Calculated properties

Within r2SCAN+rVV10, Br₃ClOs (space group Cc, monoclinic) is found to have a NN Os–Cl separation of 2.24 Å and a NN Os–Br separation of 2.43 Å.
Cl₈In₃K₂ (space group C2/m, monoclinic) was studied in r2SCAN+rVV10, where its NN In–Cl separation equals 2.48 Å and its NN K–Cl separation equals 3.03 Å.
Pt₂Se₃Ta (space group P2₁/m, monoclinic) was studied in r2SCAN+rVV10, where its NN Pt–Se separation equals 2.46 Å and its NN Ta–Se separation equals 2.52 Å.
K2UPuTe4 (space group P2/m) was studied in r2SCAN+rVV10, where its NN U–Te separation equals 3.16 Å, its NN Pu–Te separation equals 3.17 Å and its NN K–Te separation equals 3.49 Å.
Within r2SCAN, Mn₂P₂Ra (space group I4/mmm, tetragonal) is found to have a NN Mn–P separation of 2.45 Å and a NN Ra–P separation of 3.50 Å.
LaRh₄Sn₃Sr₂ (space group P4̄m2, tetragonal) was studied in r2SCAN, where its NN Rh–Sn separation equals 2.66 Å, its NN La–Rh separation equals 2.79 Å and its NN Sr–Rh separation equals 3.43 Å.
GaIr₂Nb (space group P4/mmm, tetragonal) was studied in r2SCAN, where its NN Ir–Ga separation equals 2.61 Å and its NN Ir–Nb separation equals 2.80 Å.
Within r2SCAN, Nb3Be2 (space group P4/mbm) is found to have a shortest Be–Be distance of 2.09 Å and a NN Nb–Be separation of 2.54 Å.
Mg₇NiO₁₆Si₄ (space group P1̄, triclinic) was studied in r2SCAN+U, where its NN Si–O separation equals 1.62 Å, its NN Mg–O separation equals 2.04 Å and its NN Ni–O separation equals 2.07 Å.
Cu₂Sn₂Sr (space group I4/mmm, tetragonal) was studied in r2SCAN, where its NN Cu–Sn separation equals 2.60 Å and its NN Sr–Sn separation equals 3.51 Å.
Au₃Ba₂MnSb₄ (space group P4̄m2, tetragonal) was studied in r2SCAN+rVV10, where its NN Au–Sb separation equals 2.72 Å, its NN Mn–Sb separation equals 2.82 Å and its NN Ba–Au separation equals 3.66 Å.
Within r2SCAN, Cu₃GeS₄ (space group Pmn2₁, orthorhombic) is found to have a NN Ge–S separation of 2.25 Å and a NN Cu–S separation of 2.26 Å.
BTaTi (space group Cmcm, orthorhombic) was studied in r2SCAN, where its shortest B–B distance equals 1.86 Å, its NN Ta–B separation equals 2.40 Å and its NN Ti–B separation equals 2.55 Å.
Ag₄Ga₃Sr₂Zn (space group P4̄m2, tetragonal) was studied in r2SCAN, where its NN Ag–Ga separation equals 2.62 Å, its NN Ag–Zn separation equals 2.64 Å and its NN Sr–Ag separation equals 3.44 Å.
KMnS2 (space group C2/c) was studied in r2SCAN, where its NN Mn–S separation equals 2.27 Å and its NN K–S separation equals 3.23 Å.
Within r2SCAN, calcium titanium oxide (space group R3̄, rhombohedral) is found to have a NN Ti–O separation of 1.88 Å and a NN Ca–O separation of 2.28 Å.